compound & space group & method & result \\
\hline
CaMg7Ag5 & Imm2 & r2SCAN & spectral width of the hyperbolic regime 0.00 eV; mean imaginary part of the interband dielectric function from 800 to 2500 nm 46 \\
F6KNaW & P-31c, trigonal & HSE06 & magnitude of the largest W magnetic moment within atomic spheres 0.95 μB \\